DFT results

formula, space group, system, theory, remark, result
Na2CoSe2, Ibam, "neutral selenium-on-cobalt antisite defect (Se_Co), 30-atom cell", DFT-PBEsol, not the ground state; doubtful, DOS near E_F (about ±0.4 eV) 0.636 states/eV per atom; near-E_F spin polarization -26.10 %; net spin magnetisation per cell 8.988 μ_B; maximum site-projected spin moment 2.109 μ_B
CaCo6As4, P-6m2, "rhodium-for-cobalt substitution (Rh_Co) (11-fold site), 1 in 18", DFT-PBEsol, -, DOS near E_F (about ±0.4 eV) 0.686 states/eV per atom
AuCuIn2Sn4, P3m1, "neutral copper-on-tin antisite defect (Cu_Sn) (next to 3 Au and 3 In), 32-atom cell", DFT-HSE06, -, DOS near E_F (about ±0.4 eV) 0.402 states/eV per atom
beta-molybdenum diboride, R-3m, -, r2SCAN+SOC, -, DOS near E_F (about ±0.4 eV) 0.281 states/eV per atom
Pd12AuBi3, P4/mmm, "Ag substituting for Pd (site 2 of 5), 1 in 24", DFT-PBEsol, -, DOS near E_F (about ±0.4 eV) 0.556 states/eV per atom
L12 TaCo3, -, "nickel-for-cobalt substitution (Ni_Co), 1 in 24", DFT-PBEsol, -, DOS near E_F (about ±0.4 eV) 1.054 states/eV per atom
TiNb2As, P1, -, mBEEF, -, DOS near E_F (about ±0.4 eV) 0.774 states/eV per atom
A15 V3Au, Pm-3n, -, r2SCAN+D3(BJ), -, DOS near E_F (about ±0.4 eV) 1.319 states/eV per atom
Ba4Mg4PbGe3, I4mm, -, DFT-HSE06, -, DOS near E_F (about ±0.4 eV) 0.088 states/eV per atom; excess enthalpy over a mechanical mixture of P4/nmm BaMgPb and P4/nmm BaMgGe 13.54 meV/atom
ZrSnS3Te, P3m1, "neutral S vacancy (site 2 of 3), 24-atom cell", OFR2, -, DOS near E_F (about ±0.4 eV) 0.184 states/eV per atom
Au3Cu, Pm-3m, "Rh substituting for Au, 1 in 24", DFT-r2SCAN, -, DOS near E_F (about ±0.4 eV) 0.282 states/eV per atom
Ti5Sb3, P6_3/mcm, "hafnium-for-titanium substitution (Hf_Ti) (8-fold site), 1 in 20", DFT-PBEsol, -, DOS near E_F (about ±0.4 eV) 0.995 states/eV per atom; near-E_F spin polarization 5.53 %; net spin magnetisation per cell 3.877 μ_B; maximum site-projected spin moment 0.256 μ_B
Sc3Pd2NiSn3, P31m, "In substituting for Sn, 1 in 9", DFT-r2SCAN, -, DOS near E_F (about ±0.4 eV) 0.338 states/eV per atom
CrPd14Te, P4/mmm, "neutral missing palladium atom (v_Pd) (site 4 of 5), 32-atom cell", OFR2, -, DOS near E_F (about ±0.4 eV) 1.231 states/eV per atom; near-E_F spin polarization 17.93 %; maximum site-projected spin moment 3.284 μ_B
La5PSb4, I4/mmm, "neutral Sb interstitial, 30-atom cell", MVS, -, DOS near E_F (about ±0.4 eV) 0.257 states/eV per atom
La3Ag3Zn8, C2/m, "neutral missing silver atom (v_Ag) (next to 4 Ag and 4 Zn), 28-atom cell", DFT-HSE06, -, DOS near E_F (about ±0.4 eV) 0.484 states/eV per atom
TaWRu6, P4/mmm, "neutral tantalum-on-tungsten antisite defect (Ta_W), 32-atom cell", DFT-r2SCAN, -, DOS near E_F (about ±0.4 eV) 0.993 states/eV per atom
Y5Ge4, C2/m, -, r2SCAN+D3(BJ)-ATM, -, DOS near E_F (about ±0.4 eV) 0.539 states/eV per atom
In3Se4, -, "neutral Se vacancy (6-fold site) in a sheet, 28-atom cell", rev-vdW-DF2, -, DOS near E_F (about ±0.4 eV) 0.166 states/eV per atom
CrCuAl, P4/nmm, -, DFT-HSE06, -, DOS near E_F (about ±0.4 eV) 0.261 states/eV per atom
CrCo2Ga, Fm-3m, "Mn substituting for Cr, 1 in 8", DFT-PBEsol, -, DOS near E_F (about ±0.4 eV) 0.932 states/eV per atom; near-E_F spin polarization 81.06 %; net spin magnetisation per cell 25.11 μ_B; maximum site-projected spin moment 2.834 μ_B
titanium monosulphide (TiS), P-6m2, "tellurium-for-sulfur substitution (Te_S), 1 in 27", DFT-HSE06, -, DOS near E_F (about ±0.4 eV) 0.137 states/eV per atom
HfMoFe4, F-43m, "scandium-for-hafnium substitution (Sc_Hf), 1 in 4", optB88-vdW, -, DOS near E_F (about ±0.4 eV) 1.484 states/eV per atom; near-E_F spin polarization 1.04 %; maximum site-projected spin moment 1.664 μ_B
Cu5Ge, R32, "arsenic-for-germanium substitution (As_Ge), 1 in 4", BEEF-vdW, -, DOS near E_F (about ±0.4 eV) 0.308 states/eV per atom